Simulation summary

Compound	Functional	Shortest Rh_ads–Rh_surf distance [Å]	Shortest adsorbate-to-substrate C–Rh bond distance [Å]	Longest rhodium-carbon bond length in the adsorbate [Å]	Largest C-C bond length inside the adsorbate [Å]	d(C–O) in the adsorbate [Å]
RhCp(CO)2 adsorbed on Rh(111)	rev-vdW-DF2	2.64	1.93	2.31	1.44	1.18